Computed values

| Compound | Symmetry | Theory | Remark | Total magnetic moment per atom [μ_B/atom] | lab value |
|---|---|---|---|---|---|
| Ti$_{5}$W$_{3}$B$_{4}$N$_{4}$ | Pmm2, orthorhombic | r²SCAN | - | 0.00 | - |
| MgZn2-type BaMg$_{2}$ | - | PBE | - | 0.00 | - |
| CsRbCl2 | R-3m | r²SCAN | - | 0.00 | - |
| Er2WOs3 | P63/mmc | PBE | 4f moments left out | 0.00 | - |
| CsTlHfO$_{3}$ | Cmcm, orthorhombic | r²SCAN | - | 0.00 | - |
| Cu$_{2}$MgAl$_{2}$Te$_{5}$ | Cm, monoclinic | r²SCAN | - | 0.00 | - |
| Zr$_{2}$GaB$_{2}$ | P$\bar{6}$m2, hexagonal | PBE | - | 0.00 | - |
| CrO$_{2}$ | R$\bar{3}$m, rhombohedral | r²SCAN | the magnetic order is undecided | 0.67 | CrO2 (rutile, P42/mnm): saturation moment per atom 0.67 μB (magnetization) |
| MnAsO4·H2O | C2/c | r2SCAN+rVV10 | - | 0.00 | - |
| FeRe2O8 | Pmn21 | r2SCAN+U | - | 0.00 | - |
| YAlSi | I41md | r²SCAN | - | 0.00 | - |
| PbCuTeO$_{4}$ | Cc, monoclinic | r2SCAN+rVV10 | - | 0.00 | - |
| CsBi$_{2}$O$_{3}$I | R3m, rhombohedral | r2SCANh | - | 0.00 | - |
| SrAl$_{4}$ | I4/mmm, tetragonal | r²SCAN | - | 0.00 | - |
| NaBaAs | P6$_{3}$/mmc, hexagonal | PBE | - | 0.00 | - |
| K$_{2}$P$_{3}$ | Fddd, orthorhombic | LAK | - | 0.00 | - |
| Ti7C2O3N2 | R-3m | r²SCAN | - | 0.00 | - |
| K2TeI6 | Fm-3m | r²SCAN | - | 0.00 | - |
| BaSrMo2O6 | P4/mmm | PBEsol | - | 0.00 | - |
| SrTc2O6 | P-31m | r²SCAN | the magnetic order is undecided | 0.00 | - |
| Cs5Pb3F15 | R3m | r2SCAN+rVV10 | - | 0.00 | - |
| TlBiPo2 | Fd-3m | r2SCAN+rVV10 | - | 0.00 | - |
| FeVO3 | R-3 | r2SCAN+rVV10 | - | 0.60 | FeVO3 (phase not stated): saturation moment per atom 0.03 μB (4.2 K, at 11 kG, weak net moment, vibrating coil magnetometer) |
| PbSeO3 | P21/m | PBE | - | 0.00 | - |
| ordered Ga$_{0.5}$Al$_{0.5}$PO$_{4}$ | C2, monoclinic | r²SCAN | - | 0.00 | - |
| Mn2RhPt2 | I4mm | PBE | - | 0.00 | - |
| Si$_{4}$C$_{12}$ClF$_{15}$ | P1, triclinic | r2SCAN+rVV10 | - | 0.00 | - |
| Bi$_{2}$Cu$_{3}$S$_{5}$ | R$\bar{3}$m, rhombohedral | r²SCAN | - | 0.00 | - |
| Lu2CI | I41/amd | r²SCAN | - | 0.00 | - |
| CoZrAs$_{2}$O$_{6}$ | I$\bar{4}$2d, tetragonal | r2SCAN+U | - | 0.00 | - |
| Li$_{5}$NS | I4$_{1}$md, tetragonal | r2SCAN+rVV10 | - | 0.00 | - |
| CoFeMoO$_{6}$ | P4$_{2}$nm, tetragonal | r2SCAN+rVV10 | - | 0.00 | - |